When the Al_Pt^{0} defect (site 1 of 2) in Pt3Cu2Al10 in C2/m, No. 12 (45-atom supercell, referenced to the pure elements) is calculated with DFT-PBEsol (remark: doubtful), the defect formation energy is 2.85 eV.

When SrCo3Ge2 in P6/mmm, No. 191 is calculated with r²SCAN-L, the density of states within about 0.4 eV of the Fermi level is 0.844 states/eV per atom.

We ran PBEsol+D3 on the (110) surface of Cs2GeBr6 in Fm-3m (11.3 Å film) and found that its calculated smallest direct gap is 1.110 eV.

When the B_C defect (4-fold site) in Zr2Al2Si2C5 in R-3m, No. 166 (1 in every 15 substituted) is calculated with MS-PBEl, the density of states within about 0.4 eV of the Fermi level is 0.113 states/eV per atom.

When the Gd_Y defect in YSc2Pd4In in R-3m, No. 166 (1 in every 4 substituted) is calculated with HISS, the density of states within about 0.4 eV of the Fermi level is 0.438 states/eV per atom, the spin polarisation near the Fermi level is 0.37 %, the net spin moment of the cell is 7.527 μB and the largest spin moment on one atom is 7.117 μB.

We ran DFT-HSE06 on Cu4MnTeSe3 in Cm, No. 8 and found that its net moment is 0.35 μB per atom.

We ran HISS on MgCo in Fd-3m and found that its density of states within about 0.4 eV of the Fermi level is 0.375 states/eV per atom, its spin polarisation near the Fermi level is -21.17 % and its largest spin moment on one atom is 2.079 μB.

We ran DFT-PBEsol on MnCu3Al6 in P3m1, No. 156 and found that its calculated band gap is 0.00 eV.